When the (010) CoMnP surface (Pnma, orthorhombic) (6.8 Å film) is calculated with DFT (PBEsol), the density of states within about 0.2 eV of the Fermi energy is 0.666 states/eV per atom, the spin polarization near the Fermi level is -15.11 % and the maximum site-projected spin moment is 3.169 μB.
When Ag3In (I4/mmm, tetragonal) is calculated with PBE+D4, the density of states within about 0.2 eV of the Fermi energy is 0.310 states/eV per atom and the Fermi-surface average of vF is 11.59 10⁵ m/s.
We ran DFT (PBE) on a slab cut parallel to the (101) plane of CuAl2 (about 10 Å thick) and found that its density of states within about 0.2 eV of the Fermi energy is 0.406 states/eV per atom.
We ran r2SCAN meta-GGA on the (001) rock salt HfN surface (Fm-3m, cubic) (11.3 Å film) and found that its density of states within about 0.2 eV of the Fermi energy is 0.289 states/eV per atom.
We ran DFT (PBE) on the (110) surface of Al2Pd3 (I4/mmm) (6.5 Å film) (remark: doubtful) and found that its density of states within about 0.2 eV of the Fermi energy is 0.523 states/eV per atom.
We ran LDA (VWN) on the (111) Au surface (11.8 Å film) and found that its density of states within about 0.2 eV of the Fermi energy is 0.308 states/eV per atom.
We ran DFT (PBE) on the (0001) surface of dhcp Co (P63/mmc) (13.9 Å film) and found that its density of states within about 0.2 eV of the Fermi energy is 0.984 states/eV per atom, its spin polarization near the Fermi level is -69.87 % and its maximum site-projected spin moment is 1.747 μB.
When the (11-20) WSiC2 surface (P3m1, trigonal) (9.3 Å film) is calculated with DFT (PBE), the density of states within about 0.2 eV of the Fermi energy is 0.350 states/eV per atom.